Calculated properties

- VPd2Pt in P4/mmm: HSE06 (remark: without LO-TO splitting) maximum zone-center phonon frequency (no LO-TO splitting) 215 1/cm
- Hf2Ti3Mn in R-3m: MACE-MPA-0 (machine-learned potential) (remark: without LO-TO splitting) maximum zone-center phonon frequency (no LO-TO splitting) 262 1/cm
- Sb2Se2Te in R-3m, +1.5% shear strain between [11-20] and [0001]: MACE-MPA-0+D3(BJ) (machine-learned potential) (remark: without LO-TO splitting) maximum zone-center phonon frequency (no LO-TO splitting) 199 1/cm
- Cr2Ta2C3 in C2/m, (010) in-plane biaxial strain of +1%: r²SCAN (remark: without LO-TO splitting) maximum zone-center phonon frequency (no LO-TO splitting) 735 1/cm
- MgTe in P42/mnm, at a pressure of 4 GPa: r²SCAN (remark: without LO-TO splitting) maximum zone-center phonon frequency (no LO-TO splitting) 184 1/cm
- ordered Hg0.5Zn0.5S0.5Se0.5 in R3m: r²SCAN (remark: without LO-TO splitting) maximum zone-center phonon frequency (no LO-TO splitting) 293 1/cm
- Pt3Pd2 in P-3m1, in the Pt3Au2 lattice: SevenNet-l3i5 (machine-learned potential) (remark: without LO-TO splitting) maximum zone-center phonon frequency (no LO-TO splitting) 129 1/cm
- MgLaYAl in F-43m: MACE-MPA-0 (machine-learned potential) (remark: without LO-TO splitting) maximum zone-center phonon frequency (no LO-TO splitting) 205 1/cm